β-Si3N4(0001) with a density of 6.0 nm⁻² Cl and 6.0 nm⁻² NH, recoil ejection of N from the surface, kick along the outward normal to the N atom, which has 3 N-Si bonds to the surface and lies 1.73 Å below the highest atom, 1.50 nm² cell at 0 K | PBEsol on r2SCAN geometries (remark: not checked against measurements) | E_removal (neutral N to infinite separation, unrelaxed): 11.16 eV
reconstructed amorphous SiO2 surface with free OH, with 0.7 HCl/nm² added, recoil ejection of Cl from the surface, kick along the outward normal to the Cl atom, which has 1 Cl-Si bond to the surface and lies 0.33 Å below the highest atom, 1.45 nm² cell at 0 K | HSE06 on r2SCAN geometries (remark: not checked against measurements; a learned potential made the glass) | E_removal (neutral Cl to infinite separation, unrelaxed): 5.02 eV
H-terminated Si(110) (one H per surface Si) after addition of 3.2 HCl per nm², recoil ejection of H from the surface, kick along the outward normal to the H atom, which has 1 H-Si bond to the surface and lies 0.97 Å below the highest atom, 1.25 nm² cell at 0 K | RPBE on r2SCAN geometries (remark: the same calculation in r2SCAN missed its lab check on differences between elements' cohesive energies) | E_removal (neutral H to infinite separation, unrelaxed): 3.55 eV
bare GaAs(110), recoil ejection of Ga from the surface, kick 25° from the outward normal at a random open azimuth to the Ga atom, which has 3 Ga-As bonds to the surface and lies 0.66 Å below the highest atom, 1.35 nm² cell at 0 K | RPBE on r2SCAN geometries (remark: not checked against measurements) | E_removal (neutral Ga to infinite separation, unrelaxed): 4.84 eV
initially clean Cu(111) surface with N at a coverage of 6.1 × 10¹⁴ cm⁻², recoil ejection of N from the surface, kick along the outward normal to the N atom, which has 4 N-Cu bonds to the surface and lies 0.16 Å below the highest atom, 0.66 nm² cell at 0 K | RPBE on r2SCAN geometries (remark: the same calculation in r2SCAN missed its lab check on differences between elements' cohesive energies) | E_removal (neutral N to infinite separation, unrelaxed): 4.83 eV
fluorinated anatase TiO2(101), with 5.2 terminal F and 5.2 bridging F per nm², recoil ejection of TiF from the surface, kick along the outward normal to the group TiF as a whole with ligands that it shared with its neighbours, which has 5 Ti-O and 1 F-Ti bonds to the surface and whose Ti lies 2.80 Å below the highest atom, 1.16 nm² cell at 0 K | r2SCAN+rVV10 on r2SCAN geometries (remark: not checked against measurements) | energy to remove a neutral TiF fragment to infinity without any relaxation: 18.81 eV
fluorinated monoclinic HfO2(-111), with 18.3 F per nm², then modified (O replaced by 2 F: 2.3 per nm²), recoil ejection of HfF from the surface, kick along the outward normal to the group HfF as a whole, which has 4 Hf-F and 1 Hf-O bonds to the surface and whose Hf lies 2.01 Å below the highest atom, 1.31 nm² cell at 0 K | RPBE on r2SCAN geometries (remark: not checked against measurements) | energy to remove a neutral HfF fragment to infinity without any relaxation: 18.38 eV
initially clean Al(111) surface with H at a coverage of 4.8 × 10¹⁴ cm⁻², recoil ejection of AlH from the surface, kick along the outward normal to the group AlH as a whole, which has 3 Al-Al and 2 Al-H bonds to the surface and whose Al lies 1.49 Å below the highest atom, 0.83 nm² cell at 0 K | PBEsol on r2SCAN geometries (remark: the same calculation in r2SCAN missed its lab check on differences between elements' cohesive energies) | energy to remove a neutral AlH fragment to infinity without any relaxation: 3.78 eV